Compound & Symmetry & Method & Result \\
\hline
tetragonal Cu$_2$GaBS$_4$ & I$\bar{4}$ & PET-OMAD-S (machine-learned potential) & bulk modulus 99 GPa \\
Ti2MoPtSi4 & Pm & DFT (r2SCAN) & calculated band gap 0.00 eV \\